Computed values

MS-B86bl run on monoclinic Ca1 O5 V2 (space group P21/m, no. 11), P at the O position (P(O)) (next to 3 V), 1 in 20 finished: calculated largest Eg near the Fermi energy = 0.465 eV, calculated energy gap between occupied and unoccupied states = 0.465 eV
N12-SX run on rhombohedral Br1 Cl1 Zr1 (space group R3m, no. 160), 2D sheet, 3 layers finished: calculated VBM–CBM gap = 0.66 eV
r²SCAN+D3(BJ) run on 2H-NbS2, Ga at the Nb position (Ga(Nb)), 1 in 8 finished: substitution energy = 3.87 eV
DFT (r2SCAN) run on MoPd6Al (space group P4/mmm), neutral Mo vacancy, 32-atom cell finished: DOS near EF (about ±0.4 eV) = 0.551 states/eV per atom, net magnetic moment of the simulation cell (spin only) = 0.001 μB, largest atomic spin magnetic moment = 0.000 μB
r²SCAN+rVV10 run on trigonal Nb1 S6 Sn1 V1 (space group P3m1, no. 156), P at the S position (P(S)) (site 5 of 6), 16.7% P finished: DOS near EF (about ±0.4 eV) = 0.349 states/eV per atom, electron spin polarization in an energy window around EF = 59.95 %, net magnetic moment of the simulation cell (spin only) = 1.045 μB, largest atomic spin magnetic moment = 1.299 μB
r²SCAN+rVV10 run on cation-ordered orthorhombic ZnTiN2, (010) slab, 13.0 Å film finished: calculated direct band gap = 2.443 eV
PET-OMat-S (machine-learned potential) run on orthorhombic Nb2 Sn3 (space group Cmce, no. 64), (001) slab, 10.6 Å film finished: E_surf = 1.29 J/m²
DFT (r2SCAN) run on AlB2-type ScZn2, neutral Sc vacancy (V(Sc)), 36-atom cell, Sc-rich finished: ΔEf = 2.80 eV
hybrid DFT (HSE06) run on tetragonal Ag1 Mg2 Ni1 (space group P4/mmm, no. 123), (110) slab, 10.8 Å film (remark: doubtful: it includes the strain energy of another functional's geometry) finished: E_surf = 1.04 J/m²
r²SCAN+rVV10 run on hexagonal Te2 W1 (space group P-6m2, no. 187), 2D sheet, 1 layer finished: effective mass of electrons = 0.30 m_0
DFT-PBEsol run on rhombohedral Co1 Ni4 Pd2 (space group R3m, no. 160), (11-20) slab, 6.4 Å film finished: E_surf = 2.19 J/m²
HSE03 run on Bi1 Li1 Sn3 Te5, (11-20) thin film, about 9 Å thick (on the ordered crystal's own axes) finished: calculated VBM–CBM gap = 0.78 eV